When solid Ti(C7H7)(C5H4Me) (C7H7 has SMILES C1=CC=C[CH-]C=C1) (molecular crystal, sp. gr. P21/c, Z(primitive) = 4, assumed isotypic with the Zr analogue) is calculated with rev-vdW-DF2 (remark: this method missed its lab check on differences between like compounds), the Δ_subE_ZPE is -2.9 kJ/mol.

When the Rh(acac)3 crystal (molecular crystal, sp. gr. P21/c, Z(primitive) = 4, assumed isotypic with the Cr analogue) is calculated with rev-vdW-DF2 (remark: this method missed its lab check on differences between like compounds), the Δ_subE_ZPE is -6.8 kJ/mol.

When solid Fe(C6H5O)(C5H5) (C6H5O has SMILES [O-]C=C1C=CC=C1) (molecular crystal, space group P212121, 4 formula units per primitive cell) is calculated with rev-vdW-DF2 (remark: this method missed its lab check on differences between like compounds), the Δ_subE_ZPE is -4.1 kJ/mol.

We ran rev-vdW-DF2 on solid-phase Ti(C7H13BN)Cl3 (molecular crystal, P21, Z = 2 (primitive cell)) (remark: this method missed its lab check on differences between like compounds) and found that its Δ_subE_ZPE is -1.8 kJ/mol.

We ran rev-vdW-DF2 on solid Ga(C7H13N)Cl2H (C7H13N has SMILES C1CN2CCC1CC2) (molecular crystal, space group Pbcm, 4 formula units per primitive cell) (remark: this method missed its lab check on differences between like compounds) and found that its Δ_subE_ZPE is -1.8 kJ/mol.

When the sublimation of 1/2 mol of solid Mo2O2Cl8 to give 1 mol of gaseous MoCl4O (P-1 molecular crystal with 1 formula unit in the primitive unit cell) is calculated with rev-vdW-DF2 (remark: this method missed its lab check on differences between like compounds), the Δ_subE_ZPE is -2.3 kJ/mol.

We ran rev-vdW-DF2 on the Pt(acac)2 crystal (P-1 molecular crystal with 1 formula unit in the primitive unit cell) (remark: this method missed its lab check on differences between like compounds) and found that its Δ_subE_ZPE is -3.6 kJ/mol.

We ran rev-vdW-DF2 on solid Ga(dmap)2Cl (molecular crystal in the P-1 structure, primitive cell of 2 formula units) (remark: this method missed its lab check on differences between like compounds) and found that its Δ_subE_ZPE is -3.2 kJ/mol.

When solid Ru(C5H4F)2 (C5H4F has SMILES Fc1cc[cH-]c1) (molecular crystal, sp. gr. P21/c, Z(primitive) = 4, assumed isotypic with the Fe analogue) is calculated with rev-vdW-DF2 (remark: this method missed its lab check on differences between like compounds), the Δ_subE_ZPE is -3.8 kJ/mol.

When solid-phase Si2I6 (R-3 molecular crystal with 1 formula unit in the primitive unit cell) is calculated with rev-vdW-DF2 (remark: this method missed its lab check on differences between like compounds), the Δ_subE_ZPE is -1.1 kJ/mol.